derived from r2SCAN and from diffusion Monte Carlo on cohesion (with LDA's fixed nodes) gives MgB2O4 (No. 60) a cohesive energy per unit volume from diffusion Monte Carlo of 0.648 eV/Å³. derived from r2SCAN and from diffusion Monte Carlo on cohesion (with LDA's fixed nodes) gives Mg7Al22O40 (No. 8) a cohesive energy per unit volume from diffusion Monte Carlo of 0.653 eV/Å³. derived from r2SCAN and from diffusion Monte Carlo on cohesion (with LDA's fixed nodes) gives ScBO3 (No. 63) a cohesive energy per unit volume from diffusion Monte Carlo of 0.730 eV/Å³.